DFT results

LAK on r²SCAN geometries run on amorphous ternary oxide containing indium and zinc in a mole ratio of 1 to 2, Zn atom (neighbours O at 1.87, 1.95 and 2.14 Å; H at 1.57 Å; nearest metal Zn at 2.82 Å; 1.57 Å from the defect) at interstitial H (charge -1; as H on metal; nearest metals Zn at 1.6 Å, In at 1.9 Å, Zn at 2.1 Å, Zn at 2.6 Å and Zn at 3.2 Å) (remark: such values missed their lab check; a learned potential made the glass; usually not the lowest form at this charge) finished: electric quadrupole interaction constant C_Q(⁶⁷Zn) = 33.2 MHz, EFG asymmetry parameter η = 0.79
r²SCAN run on amorphous ternary oxide containing indium and zinc in a mole ratio of 2 to 1, Zn atom (bonded to 4 O; 3.61 Å from the defect) (the lower in coupling of 2 such) at an O vacancy (charge 0; the missing O was bonded to 1 In and 3 Zn; nearest metals Zn at 1.9 Å, In at 2.2 Å, Zn at 2.3 Å, Zn at 2.3 Å and In at 3.3 Å) (remark: such values missed their lab check; a learned potential made the glass; includes a lasting rearrangement of the glass; the sign means little, as η is near 1) finished: electric quadrupole interaction constant C_Q(⁶⁷Zn) = 10.2 MHz, EFG asymmetry parameter η = 0.94
LAK on r²SCAN geometries run on amorphous In-Ga-Zn oxide (In:Ga:Zn = 5:1:6), Zn atom (neighbours O at 1.90, 1.97, 1.99 and 2.09 Å; nearest metal Ga at 2.93 Å; 3.14 Å from the defect) at interstitial H (charge +1; as a hydroxyl; nearest metals Zn at 2.4 Å, Ga at 2.6 Å, Zn at 2.6 Å, Zn at 2.7 Å and In at 2.8 Å) (remark: such values missed their lab check; a learned potential made the glass) finished: electric quadrupole interaction constant C_Q(⁶⁷Zn) = 34.9 MHz, EFG asymmetry parameter η = 0.60
HSE06 on r²SCAN geometries run on amorphous ternary oxide containing gallium and zinc in a mole ratio of 1 to 5, Zn atom (bonded to 4 O; 3.01 Å from the defect) at an O vacancy holding one H (charge -1; as H on metal; the missing O was bonded to 1 Ga and 2 Zn; nearest metals Ga at 1.5 Å, Zn at 1.5 Å, Zn at 1.9 Å, Zn at 3.1 Å and Zn at 3.2 Å) (remark: such values missed their lab check; a learned potential made the glass; it may ionize in a larger cell; metals trap two of the electrons, and in HSE06 such forms are almost never as stable as charge +1) finished: electric quadrupole interaction constant C_Q(⁶⁷Zn) = 31.0 MHz
r²SCAN with semicore states run on amorphous indium gallium zinc oxide with an atomic ratio of In:Ga:Zn = 3:2:1, Zn atom (bonded to 4 O at 1.98 to 2.07 Å), sample 8, generated by quenching, no defect introduced (remark: such values missed their lab check; a learned potential made the glass) finished: electric quadrupole interaction constant C_Q(⁶⁷Zn) = 20.0 MHz
HSE06 on r²SCAN geometries run on amorphous ternary oxide containing indium and zinc in a mole ratio of 1 to 3, Zn atom (bonded to 4 O; 3.35 Å from the defect) at an O vacancy holding two H (charge 0; as two H on metals; the missing O was bonded to 4 Zn; nearest metals Zn at 1.7 Å, Zn at 2.0 Å, Zn at 2.5 Å, Zn at 3.1 Å and Zn at 3.4 Å) (remark: such values missed their lab check; a learned potential made the glass; includes a lasting rearrangement of the glass) finished: electric quadrupole interaction constant C_Q(⁶⁷Zn) = -19.8 MHz
LAK on r²SCAN geometries run on amorphous Ga-Zn oxide (Ga:Zn = 1:1), Zn atom (bonded to 4 O at 1.86 to 2.00 Å), defect-free, quenched sample 4 (remark: such values missed their lab check; a learned potential made the glass) finished: electric quadrupole interaction constant C_Q(⁶⁷Zn) = -14.0 MHz
r²SCAN run on amorphous indium gallium zinc oxide with an atomic ratio of In:Ga:Zn = 1:3:6, Zn atom (bonded to 4 O; 2.95 Å from the defect) at an O vacancy with one H 2.9 Å away (charge -1; as H on metal; the missing O was bonded to 1 Ga and 3 Zn; the metals nearest to the vacant site are Zn at 1.7 Å, Ga at 1.7 Å, Zn at 1.7 Å, Zn at 2.6 Å and Zn at 2.9 Å) (remark: such values missed their lab check; a learned potential made the glass; metals trap two of the electrons, and in HSE06 such forms are almost never as stable as charge +1) finished: electric quadrupole interaction constant C_Q(⁶⁷Zn) = -15.2 MHz, EFG asymmetry parameter η = 0.26
LAK on r²SCAN geometries run on amorphous indium gallium zinc oxide with an atomic ratio of In:Ga:Zn = 2:1:3, Zn atom (bonded to 3 O; to 4 O without the defect; 2.60 Å from the defect) at interstitial H (charge +1; as a hydroxyl; nearest metals In at 2.5 Å, Zn at 2.6 Å, In at 2.6 Å, Zn at 2.7 Å and Zn at 2.8 Å) (remark: such values missed their lab check; a learned potential made the glass) finished: electric quadrupole interaction constant C_Q(⁶⁷Zn) = 49.6 MHz
HSE06 on r²SCAN geometries run on amorphous In-Ga-Zn oxide (In:Ga:Zn = 1:1:2), Zn atom (bonded to 4 O; 3.87 Å from the defect) at an O vacancy holding one H (charge -1; as H on metal; the missing O was bonded to 2 In and 2 Zn; nearest metals Zn at 1.9 Å, In at 2.1 Å, Zn at 2.7 Å, In at 3.0 Å and Ga at 3.2 Å) (remark: such values missed their lab check; a learned potential made the glass; metals trap two of the electrons, and in HSE06 such forms are almost never as stable as charge +1; the sign means little, as η is near 1) finished: electric quadrupole interaction constant C_Q(⁶⁷Zn) = -11.2 MHz
LAK on r²SCAN geometries run on amorphous ternary oxide containing gallium and zinc in a mole ratio of 5 to 1, Zn atom (bonded to 4 O; 3.67 Å from the defect) at interstitial H (charge -1; as a hydroxyl; nearest metals Ga at 2.4 Å, Ga at 2.6 Å, Zn at 2.7 Å, Ga at 3.0 Å and Ga at 3.2 Å) (remark: such values missed their lab check; a learned potential made the glass; metals trap two of the electrons; includes a lasting rearrangement of the glass) finished: electric quadrupole interaction constant C_Q(⁶⁷Zn) = 12.4 MHz
HSE06 on r²SCAN geometries run on amorphous ternary oxide containing indium and zinc in a mole ratio of 1 to 5, Zn atom (bonded to 4 O; 3.25 Å from the defect) at interstitial H (charge -1; as H on metal; nearest metals Zn at 1.6 Å, Zn at 1.7 Å, Zn at 2.9 Å, Zn at 3.2 Å and Zn at 3.2 Å) (remark: such values missed their lab check; a learned potential made the glass; usually not the lowest form at this charge; includes a lasting rearrangement of the glass) finished: electric quadrupole interaction constant C_Q(⁶⁷Zn) = 27.8 MHz
LAK on r²SCAN geometries run on amorphous InGaZnO4 of low density (4.75 g/cm³), Zn atom (bonded to 4 O; 3.06 Å from the defect) at an O vacancy holding one H (charge +1; as H on metal; the missing O was bonded to 2 In and 1 Ga; nearest metals Ga at 1.7 Å, In at 2.2 Å, In at 2.3 Å, Ga at 3.0 Å and Zn at 3.1 Å) (remark: such values missed their lab check; a learned potential made the glass) finished: electric quadrupole interaction constant C_Q(⁶⁷Zn) = 27.0 MHz
HSE06 on r²SCAN geometries run on amorphous ternary oxide containing gallium and zinc in a mole ratio of 1 to 2, Zn atom (bonded to 5 O; 4.00 Å from the defect) at interstitial H (charge -1; as H on metal; nearest metals Zn at 1.6 Å, Zn at 1.6 Å, Ga at 3.0 Å, Zn at 3.5 Å and Zn at 3.6 Å) (remark: such values missed their lab check; a learned potential made the glass; usually not the lowest form at this charge; includes a lasting rearrangement of the glass) finished: electric quadrupole interaction constant C_Q(⁶⁷Zn) = 18.5 MHz
HSE06 on r²SCAN geometries run on amorphous In-Ga-Zn oxide (In:Ga:Zn = 2:1:1), Zn atom (bonded to 4 O; to 5 O without the defect; 2.46 Å from the defect) at interstitial H (charge +1; as a hydroxyl; nearest metals Zn at 2.5 Å, In at 2.5 Å, Ga at 2.7 Å, In at 2.7 Å and In at 2.9 Å) (remark: such values missed their lab check; a learned potential made the glass; includes a lasting rearrangement of the glass) finished: electric quadrupole interaction constant C_Q(⁶⁷Zn) = -11.9 MHz
LAK on r²SCAN geometries run on amorphous ternary oxide containing indium and zinc in a mole ratio of 1 to 1, Zn atom (bonded to 4 O; 3.85 Å from the defect) at an O vacancy with one H 2.3 Å away (charge -1; as H on metal; the missing O was bonded to 1 In and 3 Zn; the metals nearest to the vacant site are In at 1.5 Å, Zn at 1.7 Å, Zn at 1.9 Å, Zn at 2.4 Å and Zn at 3.4 Å) (remark: such values missed their lab check; a learned potential made the glass; it may ionize in a larger cell; metals trap two of the electrons, and in HSE06 such forms are almost never as stable as charge +1) finished: electric quadrupole interaction constant C_Q(⁶⁷Zn) = -19.6 MHz